- diplatinum silicide (No. 139), substrate-free layer, 3.08 nm thick, parallel to the (001) plane, conduction along [110] at 300 K, 21 layers of atoms, each face ending in silicon: DFT-r2SCAN (remark: not checked against measurements) ballistic Landauer conductance per width 14.7 G₀/nm, specific ballistic conductance Gb/A 0.369 ×10¹⁵ S/m², ballistic conductance per area normalized to the bulk value 0.685, conductivity relative to bulk at the same constant relaxation time 0.532
- [Zr(C3H4O3)(H2O)6]²⁺(aq), square antiprismatic, singlet, ligand bound by 1 alcohol O and 1 carboxyl O; ligand, in any protonation state: L-lactate: ωB97M-V/SMD//B3LYP-D4 with no outer waters Zr–O(ligand alcohol) Wiberg bond index 0.93, WBI(Zr–O_carboxyl) 0.54, smallest Wiberg bond order among the Zr–OH2 bonds 0.29, largest Zr–O(water) Wiberg bond index 0.38
- gallium arsenide (No. 216), O_i at the As core of the vacancy-type Frank partial, b = 1/3⟨111⟩, line direction ⟨110⟩, stacking fault on (111), lowest-energy core structure found, one defect per 16.0 Å of dislocation line: DFT-r2SCAN dNN(O) at the dislocation core, q = 0 1.77 Å, Loewdin partial charge of the oxygen atom at the dislocation core, for overall defect charge 0 -0.71 e, lowest-energy site to core center distance (q = 0) 2.6 Å, excess Voronoi volume of its most stable site in the clean dislocation core, for charge state 0 10.0 %
- Mg at the coincidence interface of Ru(0001) with bcc Ta(110), one solute atom per 0.76 nm², matched at 6:5 surface cells, rotated by 19.5°, Ta strained by 0.2% and -1.8%: RPBE (remark: not checked against measurements; an idealized interface, with no sites tried inside the Ta) E_seg at the most favorable segregation site, relative to a substitutional site in bulk Ru (negative if bound) -0.33 eV